First-principles data

formula & symmetry & functional & result \\
\hline
Be3Mn4Si3O12Se & P-43n & r2SCAN+U and HSE06 & largest longitudinal e 0.22 C/m²; largest longitudinal d 2.0 pC/N; largest shear d 3.5 pC/N; size of hydrostatic d 0.0 pC/N; largest longitudinal g 33.7 mV m/N; largest thickness coupling k2 0.4 % \\
monoclinic Zn2Ge2As3P & C2, no. 5 & r²SCAN & largest longitudinal e 0.16 C/m²; largest longitudinal d 1.2 pC/N; largest shear d 2.7 pC/N; size of hydrostatic d 0.5 pC/N; largest longitudinal g 9.9 mV m/N; largest thickness coupling k2 0.1 % \\
monoclinic Sn4TeS3 & Pm, no. 6 & r2SCAN+rVV10 and r2SCAN & largest longitudinal e 0.81 C/m²; largest longitudinal d 19.5 pC/N; largest shear d 40.2 pC/N; size of hydrostatic d 10.7 pC/N; largest longitudinal g 70.1 mV m/N; largest thickness coupling k2 4.0 % \\
rhombohedral Ag3PO4 & R3c, no. 161 & r²SCAN & largest longitudinal e 0.48 C/m²; largest longitudinal d 23.4 pC/N; size of hydrostatic d 5.1 pC/N; largest longitudinal g 165 mV m/N; largest thickness coupling k2 1.8 %; largest shear thickness coupling k2 10.7 % \\
Ag2InAsS4 & P1 & r²SCAN & largest longitudinal e 1.69 C/m²; largest longitudinal d 91.3 pC/N; largest shear d 155 pC/N; size of hydrostatic d 16.4 pC/N; largest longitudinal g 268 mV m/N; largest thickness coupling k2 23.6 % \\
BaSrW2O8 & I-4m2 & r²SCAN & largest longitudinal e 0.05 C/m²; largest longitudinal d 1.4 pC/N; largest shear d 3.6 pC/N; size of hydrostatic d 0.0 pC/N; largest longitudinal g 23.6 mV m/N; largest thickness coupling k2 0.0 % \\
rhombohedral Na3VO4·3H2O & R3, no. 146 & r²SCAN & largest longitudinal e 0.62 C/m²; largest longitudinal d 9.9 pC/N; largest shear d 17.4 pC/N; size of hydrostatic d 8.1 pC/N; largest longitudinal g 151 mV m/N; largest thickness coupling k2 7.0 % \\
tetragonal MnGaAlSe4 & I-4, no. 82 & r2SCAN+rVV10 and HSE06 & largest longitudinal e 0.12 C/m²; largest longitudinal d 2.1 pC/N; largest shear d 6.1 pC/N; size of hydrostatic d 0.0 pC/N; largest longitudinal g 27.9 mV m/N; largest thickness coupling k2 0.2 % \\
AsS2 & P21 & r2SCAN+rVV10 and r2SCAN & largest longitudinal e 0.10 C/m²; largest longitudinal d 2.2 pC/N; largest shear d 3.2 pC/N; size of hydrostatic d 1.8 pC/N; largest longitudinal g 33.8 mV m/N; largest thickness coupling k2 0.3 % \\
rhombohedral TlClO3 & R3m, no. 160 & r²SCAN & largest longitudinal e 0.57 C/m²; largest longitudinal d 38.5 pC/N; largest shear d 34.1 pC/N; size of hydrostatic d 20.2 pC/N; largest longitudinal g 330 mV m/N; largest thickness coupling k2 12.6 % \\
tetragonal ZnNiFeF6 & P42nm, no. 102 & r2SCAN+U and HSE06 & largest longitudinal e 0.00 C/m²; largest longitudinal d 0.0 pC/N; largest shear d 0.1 pC/N; size of hydrostatic d 0.0 pC/N; largest longitudinal g 1.0 mV m/N; largest thickness coupling k2 0.0 % \\
tetragonal Zn2NF & I-42d, no. 122 & r²SCAN & largest longitudinal e 0.12 C/m²; largest longitudinal d 1.4 pC/N; largest shear d 3.5 pC/N; size of hydrostatic d 0.0 pC/N; largest longitudinal g 10.6 mV m/N; largest thickness coupling k2 0.1 % \\
trigonal Zn2TeSe & P3m1, no. 156 & r2SCAN+rVV10 and r2SCAN & largest longitudinal e 0.13 C/m²; largest longitudinal d 2.6 pC/N; largest shear d 5.2 pC/N; size of hydrostatic d 0.0 pC/N; largest longitudinal g 30.3 mV m/N; largest thickness coupling k2 0.2 % \\
rhombohedral MoTeSe & R3m, no. 160 & r2SCAN+rVV10 and r2SCAN & largest longitudinal e 0.60 C/m²; largest longitudinal d 5.6 pC/N; largest shear d 10.9 pC/N; size of hydrostatic d 5.2 pC/N; largest longitudinal g 77.3 mV m/N; largest thickness coupling k2 1.8 % \\
orthorhombic NaGaCl4 & P212121, no. 19 & r2SCAN+rVV10 and r2SCAN & largest longitudinal e 0.06 C/m²; largest longitudinal d 3.4 pC/N; largest shear d 15.1 pC/N; size of hydrostatic d 0.0 pC/N; largest longitudinal g 64.7 mV m/N; largest thickness coupling k2 0.2 % \\
triclinic NiW3(PO4)6 & P1, no. 1 & r2SCAN+U and HSE06 & largest longitudinal e 0.30 C/m²; largest longitudinal d 4.2 pC/N; largest shear d 6.9 pC/N; size of hydrostatic d 1.1 pC/N; largest longitudinal g 48.3 mV m/N; largest thickness coupling k2 0.9 % \\
triclinic BaAl2GeS6 & P1, no. 1 & r²SCAN & largest longitudinal e 0.66 C/m²; largest longitudinal d 16.7 pC/N; largest shear d 31.7 pC/N; size of hydrostatic d 5.8 pC/N; largest longitudinal g 145 mV m/N; largest thickness coupling k2 5.0 % \\
CuGaAlO4 & P4122 & r2SCAN and HSE06 & largest longitudinal e 0.00 C/m²; largest longitudinal d 0.0 pC/N; largest shear d 0.5 pC/N; size of hydrostatic d 0.0 pC/N; largest longitudinal g 0.0 mV m/N; largest thickness coupling k2 0.0 % \\
trigonal Ge3TeSe2 & P3m1, no. 156 & r2SCAN+rVV10 and r2SCAN & largest longitudinal e 3.12 C/m²; largest longitudinal d 96.1 pC/N; largest shear d 185 pC/N; size of hydrostatic d 46.8 pC/N; largest longitudinal g 159 mV m/N; largest thickness coupling k2 29.6 % \\
S4I2O15 & P1 & r2SCAN+rVV10 and r2SCAN & largest longitudinal e 0.30 C/m²; largest longitudinal d 7.3 pC/N; largest shear d 11.0 pC/N; size of hydrostatic d 2.3 pC/N; largest longitudinal g 104 mV m/N; largest thickness coupling k2 1.8 % \\
cubic Zn4P6ON12 & I-43m, no. 217 & r²SCAN & largest longitudinal e 0.11 C/m²; largest longitudinal d 0.5 pC/N; largest shear d 0.9 pC/N; size of hydrostatic d 0.0 pC/N; largest longitudinal g 6.6 mV m/N; largest thickness coupling k2 0.0 % \\
cubic Ga4Sb3As & P-43m, no. 215 & r2SCAN+rVV10 and r2SCAN & largest longitudinal e 0.30 C/m²; largest longitudinal d 3.2 pC/N; largest shear d 5.5 pC/N; size of hydrostatic d 0.0 pC/N; largest longitudinal g 21.6 mV m/N; largest thickness coupling k2 0.5 % \\
rhombohedral Bi3InSe6 & R3m, no. 160 & r2SCAN+rVV10 and r2SCAN & largest longitudinal e 1.80 C/m²; largest longitudinal d 48.2 pC/N; largest shear d 93.1 pC/N; size of hydrostatic d 5.1 pC/N; largest longitudinal g 77.0 mV m/N; largest thickness coupling k2 8.2 % \\
NaPt2Se3 & P63mc & r²SCAN & largest longitudinal e 0.04 C/m²; largest longitudinal d 2.5 pC/N; largest shear d 6.8 pC/N; size of hydrostatic d 0.8 pC/N; largest longitudinal g 19.7 mV m/N; largest thickness coupling k2 0.0 % \\